Calculated properties

Calculations on AuCrS4 (space group P2/m) with r²SCAN, averaged at 300 K yield a ⟨mh*⟩ of 0.57 m₀.
With GGA-PBEsol, we obtain for Zr3C2N (space group I4/mmm) an electron-phonon resistivity at 300 K of 15 uOhm cm.
Calculations on CaAu2 (space group P6/mmm) (wavelength: 633, thickness: 10) with GGA-PBEsol yield a smallest principal plasma frequency ħω_p of 5.00 eV, a reflectance (633 nm) of 59 %, a quasi-static Q_LSPR (−ε1/ε2) at 633 nm of 0.58, a L* value of 82, a colour coordinate a* of -7 and a b* value of 22.
With r²SCAN+rVV10, we obtain for BiAuBr6 (space group P-1) a highest Bi-209 NQR transition frequency of 80.9 MHz.